Simulation summary

## Ca2BiO2(AsO4) in #36, missing oxygen atom, site 8b at 0.15 0.5 0.75
DD-RSH-CAM results
(2+/0) CTL above the VBM: 3.15 eV
(2+/0) CTL below the CBM: 2.66 eV

## LaRhO3 in #62, hydrogen interstitial defect
DD-RSH-CAM results
(+/0) CTL above the VBM: 1.96 eV
(+/0) CTL below the CBM: 0.64 eV

## SnPO3F in P21/c, F on O's site, site 4e at 0.24 0.58 0.98
r²SCAN+rVV10 with HSE06 band edges results
(+/-) CTL above the VBM: 2.72 eV
(+/-) CTL below the CBM: 1.74 eV

## Hg4BeSe5 in I-4, Se vacancy, site 2c at 0 0.5 0.25
r²SCAN+rVV10 with HSE06 band edges results
remark: further charges may be stable
(2+/0) CTL above the VBM: 0.45 eV
(2+/0) CTL below the CBM: 0.17 eV